DFT results

monoclinic BaSnNb2O8 (C2/m, no. 12), (1 0 0)-oriented surface, 13.5 Å slab by HSE03 (remark: doubtful: it includes the strain energy of another functional's geometry) -> surface formation energy 1.7 J m⁻²
β-lithium orthotantalate, Pt_Li center (site 3 of 3), 1/12 substitution by r2SCAN+rVV10 (remark: doubtful: it includes the strain energy of another functional's geometry) -> energy of substitution 6.9 eV
Zr3TiSe8 (R-3m), In substituting for Zr, 1 in 6 by r2SCAN+D3(BJ) -> lattice parameter along the a axis 7.454 angstrom, unit-cell parameter c 18.84 angstrom, average distance from the dopant site to its 6 nearest neighbors 2.737 angstrom, volume change per atom -0.381 %
monoclinic Cu4Te2S (P21/m, no. 11), N_i⁰ center, 28-atom simulation cell by DFT-r2SCAN -> largest displacement of a host atom 0.921 angstrom
BaCu2HfSe4 (I222), (001) surface, 12.7 Å film by HISS -> conduction band minimum below the vacuum level 3.1 eV
tetragonal Mn2ZnGa (P4/mmm, no. 123) by PBEsol+DMFT -> largest local d moment surviving at long times in the paramagnet 2.987 μB, maximum equal-time d-shell moment 3.262 μB
triclinic B5P2AsBi2 (P1, no. 1) by HSE03 -> calculated band gap 1.1 eV
monoclinic PdTa2Te6 (C2/m, no. 12), free-standing 2D crystal, 2-layer slab by DFT-HSE06 (remark: doubtful) -> WF 4.8 eV
Mn3Fe9CoNi2 (Cm) by HSEsol -> near-Fermi-level density of states (DOS, window half-width ≈ 0.4 eV) 0.440 states/eV per atom, degree of spin polarisation around EF -53.83 %, maximum local spin moment 3.403 μB
trigonal Sr2NiCu3Si2 (P3m1, no. 156), (11-20)-oriented surface, 6.1 Å slab by r2SCAN+rVV10 -> surface formation energy 1.3 J m⁻²
tetragonal BaSr2Ca3 (P4/mmm, no. 123) by DFT-r2SCAN -> near-Fermi-level density of states (DOS, window half-width ≈ 0.4 eV) 1.407 states/eV per atom
orthorhombic Cd2ZnSe3 (Cmc21, no. 36), (1 1 0)-oriented surface, 4.1 Å slab by GAM -> conduction band minimum below the vacuum level 3.6 eV
cubic RuFeAl2 (Fm-3m, no. 225), Pb_Al center, 1/16 substitution by DFT-PBEsol (remark: doubtful) -> M_tot per cell 8.646 μB
tetragonal Ti8Al (I4/mmm, no. 139), (0 0 1)-oriented surface, 3.9 Å slab by DFT-r2SCAN -> average nearest-neighbour interatomic distance 2.674 angstrom, film thickness (nucleus to nucleus) 1.976 angstrom, minimum atomic pair distance r_min 2.652 angstrom
Sr2FeAlO6 (P4/mmm), Zn substituting for Al, 1 in 4 by HSE12s (remark: doubtful) -> M_tot per cell 15.78 μB
tetragonal Sc3Pd2Cu (P4/mmm, no. 123), (1 1 0)-oriented surface, 9.2 Å slab by TM -> WF 3.6 eV